DFT results

We ran PBEsol on r²SCAN geometries on the coherent twin boundary with (111) as the twin plane in AlSb (aluminum antimonide) (space group #216) (a rotation twin) and found that its potential energy offset for electrons across the fault, cation-face side minus anion-face side is 0.004 eV.